Calculated properties

At the r2SCAN level, Hg2ZnWO6 (R-3, rhombohedral) shows a total magnetic moment per atom of 0.00 μB/atom.
According to PBE, Pd5Pt4Pb (Cmmm, orthorhombic) has a total magnetic moment per atom of 0.00 μB/atom.
At the HSE06 level, BaSr2Ta2O8 (R-3m, rhombohedral) shows a total magnetic moment per atom of 0.00 μB/atom.
At the r2SCAN level, LaTh2O4N (Cm, monoclinic) shows a total magnetic moment per atom of 0.00 μB/atom.
At the r2SCAN level, NbBeB (P-6m2, hexagonal) shows a total magnetic moment per atom of 0.00 μB/atom.
At the r2SCAN level, Hf2ZrGeO8 (I-42m) shows a total magnetic moment per atom of 0.00 μB/atom.
At the r²SCAN+rVV10 level, AuAs (P212121, orthorhombic) shows a total magnetic moment per atom of 0.00 μB/atom.
According to r2SCAN, NiSbO4 (Cmmm, orthorhombic) has a total magnetic moment per atom of 0.17 μB/atom.